DFT results

1. LiCaP [P4/nmm, tetragonal]: r²SCAN+rVV10 V/N 19.0 A^3/atom
2. Ba3Mg4Cd2As6 [P31m, trigonal]: r²SCAN V/N 27.2 A^3/atom